Simulation summary

| crystal | symmetry | functional | incompressibility [GPa] |
|---|---|---|---|
| monoclinic Sr₂MgGa₂As₄ | C2/m | r2SCAN | 50 |